First-principles data

At the LDA level, substitutional Sb (Sb_Ni) in Ni (nickel) (space group Fm-3m) (1/27 substitution) (remark: doubtful) shows a substitution energy E_sub of -0.3 eV.
At the r2SCAN level, AlZnAu2Mg(11-20) (space group P3m1) (film 6.7 angstroms in thickness) (remark: doubtful) shows a density of states within about 0.2 eV of the Fermi energy of 0.269 states/eV per atom.